lanthanum indate [R3c, rhombohedral] by a calculation of effective masses (r2SCAN on HSE06's structure, without spin-orbit coupling) => smallest principal effective mass of holes 3.06 m_e, mh* along the heaviest direction 3.44 m_e, splitting between the top two valence bands at the VBM 0.07 eV, minimum CB to CB+1 separation ΔE_min around the CBM 1.36 eV, minimum VB1–VB2 splitting over states near the VBM 0.00 eV
chalcopyrite ZnSiP2 [I-42d] by a calculation of effective masses (r2SCAN on HSE06's structure, without spin-orbit coupling) => smallest principal effective mass of holes 0.41 m_e, mh* along the heaviest direction 0.50 m_e, splitting between the top two valence bands at the VBM 0.15 eV, minimum CB to CB+1 separation ΔE_min around the CBM 0.42 eV, minimum VB1–VB2 splitting over states near the VBM 0.08 eV, direction-averaged effective mass of electrons or holes, whichever is heavier (r2SCAN) 0.47 m_e [expt.: hole mass = 0.4 m_e]
Al2O7Sb2Tl2 [P-3m1, trigonal] by a calculation of effective masses (r2SCAN on HSE06's structure, without spin-orbit coupling) => smallest principal effective mass of holes 3.57 m_e, mh* along the heaviest direction 8.02 m_e, splitting between the top two valence bands at the VBM 0.52 eV, minimum CB to CB+1 separation ΔE_min around the CBM 0.84 eV, minimum VB1–VB2 splitting over states near the VBM 0.09 eV
Ga2GeO6Zn [R3, rhombohedral] by a calculation of effective masses (r2SCAN on HSE06's structure, without spin-orbit coupling) => smallest principal effective mass of holes 2.78 m_e, mh* along the heaviest direction 3.72 m_e, splitting between the top two valence bands at the VBM 0.14 eV, minimum CB to CB+1 separation ΔE_min around the CBM 3.74 eV, minimum VB1–VB2 splitting over states near the VBM 0.00 eV